Calculated properties

With r2SCAN+rVV10, we obtain for an F atom (in HF, which has no bond to the surface; bonded to H; accepting 2 H bonds from O, donating an H bond to O) of reacted atomic F (turned into HF (with H from the slab, with no bond to the surface)) on low-cristobalite SiO2 (101) facet terminated by single silanols at 4.9/nm² (coverage 0.61 per nm²) (remark: other products may be lower) a bond length d(F-H) of 0.97 Å, a shortest H···acceptor distance among hydrogen bonds accepted from O of 1.81 Å, a H···O hydrogen-bond length (as donor) of 1.53 Å and a vertical distance above the highest heavy atom of the adsorbate-free surface of 0.9 Å.